Calculated properties

Formula; Symmetry; Method; Energy width ΔE of the hyperbolic window [eV]; Mean imaginary part of the interband dielectric function from 800 to 2500 nm
As2 Ga1 Ni9; #123; r²SCAN; 0.00; 52
Al1 Pd2 Sc1; #123; r²SCAN; 0.00; 22
Ga8 In6 Sn1; #148; r²SCAN; 0.00; 51
Au1 Ba2 Zn7; #115; r²SCAN; 0.00; 41
Mg3 Pd2 Pt1 Sc3; #189; r²SCAN; 0.00; 43
Cu1 In1 La2; #123; r²SCAN; 0.00; 31
Ba2Zn5Ge; Cmcm; r²SCAN; 0.00; 39
ordered In0.75Al0.25; #166; r²SCAN; 0.00; 85
La2NiPt3Zn4; P-4m2; r²SCAN; 0.00; 46
Pd1 Rh2 Ru1; #166; r²SCAN; 0.00; 103
Bi2 In1 Mg1; #123; r2SCAN+rVV10; 0.00; 33
Au7 In2 Sr2; #12; r²SCAN; 0.00; 43
SrMgAu2; R-3m; r²SCAN; 0.00; 23
Ti2NbBi; P4/mmm; r²SCAN; 0.00; 39
Al3 Pd1 Sc1; #62; r²SCAN; 0.00; 38
Y6ZnSe3S2; C2/m; r²SCAN; 0.00; 20
Ca6 Cu1 Pd5; #71; r²SCAN; 0.00; 39
Al1 Ca1 Zn3; #107; r²SCAN; 0.00; 25
Ga1 La1 Pt4; #65; r²SCAN; 0.00; 47
Hf6AuSn2; P-62m; r²SCAN; 0.00; 26
Ir1 Mo4 Ta5; #123; r²SCAN; 0.00; 58
C5 Nb2 Ta4; #12; r²SCAN; 0.00; 44
Bi4 Pd5; #12; r²SCAN; 0.00; 53
In9 Sr1 Zn3; #12; r²SCAN; 0.00; 90